[HSE06 hybrid DFT] Pt4Zr4CN in C2/m (remark: doubtful: it includes the strain energy of another functional's geometry): formation energy from the elements = 0.27 eV/atom